Simulation summary

crystal, symmetry, system, method, result
HfSnO4, Pmmm, -, PET-OMAD-S (machine-learned potential), lowest Γ-point phonon frequency excluding acoustic modes (imaginary reported as negative) 36.57 cm-1
PtGe2 (platinum digermanide), Fm-3m, -, HSE06, lowest Γ-point phonon frequency excluding acoustic modes (imaginary reported as negative) 166.8 cm-1
ordered W0.5Mo0.5S1.5Te0.5, P3m1, cell parameters taken from WVS3Te, rVV10, lowest Γ-point phonon frequency excluding acoustic modes (imaginary reported as negative) 31.05 cm-1
K4HClBr2, P2/m, biaxially strained by +0.75% in the (001) plane, r2SCAN, lowest Γ-point phonon frequency excluding acoustic modes (imaginary reported as negative) 47.13 cm-1; mean electronic dielectric constant ε_∞ 2.423; mean long-wavelength refractive index 1.557